Computed values

- Ru thermal ALD on Ru(10$\bar{1}$5) with Ru(DMBD)(CO)$_3$ as the precursor and H$_2$O as the co-reactant, doses: 10 Pa for 2 s then 100 Pa for 10 s, with 5 s purges, dmbd: 2,3-dimethylbutadiene: a mean-field microkinetic model on rev-vdW-DF2 (worse than guessing on published processes) (remark: this model missed its lab check; every site acts as a step edge in the model; the model has no sink for the precursor's carbon, so any that stays limits growth; no sign that the precursor is stable; the precursor may go on decomposing, so the real window may end far lower; the film may be impure) upper temperature limit of the ALD window (scanned from 50 to 400 °C) 400 °C
- thermal ALD of Mo on Mo(321) from Mo(N(CH3)2)4, then O3, then H2, doses: 10 Pa for 2 s then 100 Pa for 10 s then 100 Pa for 10 s, with 5 s purges: a mean-field microkinetic model on optB88-vdW//rev-vdW-DF2 (worse than guessing on published processes) (remark: this model missed its lab check; every site acts as a step edge in the model; the model has no sink for the precursor's carbon, so any that stays limits growth; no sign that the precursor is stable; saturation is unsure, as dense layers rebuild the surface) upper temperature limit of the ALD window (scanned from 50 to 400 °C) 400 °C
- thermal ALD of Rh on Rh(211) from Rh(CH2CHCH2)(CO)2, then O2, doses: 10 Pa for 2 s then 100 Pa for 10 s, with 5 s purges: a mean-field microkinetic model on rev-vdW-DF2 (worse than guessing on published processes) (remark: this model missed its lab check; every site acts as a step edge in the model; the precursor already loosens a ligand as it lands; the model has no sink for the precursor's carbon, so any that stays limits growth; no sign that the precursor is stable; saturation is unsure, as dense layers rebuild the surface; rests on which adsorbates are assumed to crowd each other; the precursor may go on decomposing, so the real window may end far lower; the film may be impure) upper temperature limit of the ALD window (scanned from 50 to 400 °C) 400 °C
- thermal atomic layer deposition of iridium on the Ir(111) surface from Ir(EtCp)(chd) followed by H$_2$O, doses: 10 Pa for 2 s then 100 Pa for 10 s, with 5 s purges, chd: 1,3-cyclohexadiene: a mean-field microkinetic model on rev-vdW-DF2 (worse than guessing on published processes) (remark: this model missed its lab check; the model has no sink for the precursor's carbon, so any that stays limits growth; no sign that the precursor is stable; rests on which adsorbates are assumed to crowd each other; the precursor may go on decomposing, so the real window may end far lower; the film may be impure) upper temperature limit of the ALD window (scanned from 50 to 400 °C) 400 °C